Simulation summary

We ran r²SCAN on an In vacancy near the interface of Al2O3 on cation-terminated In0.5Ga0.5As(001) (6.4 Å into the In0.5Ga0.5As from interface 2, the lower cation-terminated (001) face of In0.5Ga0.5As against Al2O3, at a site bonded to 4 As) (remark: one site in one model; the defect moves or rebonds away from this site; the same calculation in HSE06 missed its lab check) and found that its energy of the +1/-2 transition level relative to the valence-band edge of In0.5Ga0.5As is 0.19 eV.